Computed values

cubic ArAl2F6 (Fd-3m, no. 227) / GGA-PBE / density ρ: 2.90 g/cm3 / energy above the lowest-energy combination of other phases: 27 meV/atom / energy of cohesion: 4.64 eV per atom
rhombohedral Y4Ba3O9 (R32, no. 155) / r²SCAN / density ρ: 5.54 g/cm3 / energy above the lowest-energy combination of other phases: 24 meV/atom / energy of cohesion: 6.46 eV per atom